Calculated properties

With r2SCANh, we obtain for rhombohedral Ca₄GeTe₅ (space group No. 166) a volume of 31.4 Å³/atom. With DFT-r2SCAN, we obtain for rhombohedral Ti₃TaS₆ (space group No. 148) a volume of 17.7 Å³/atom.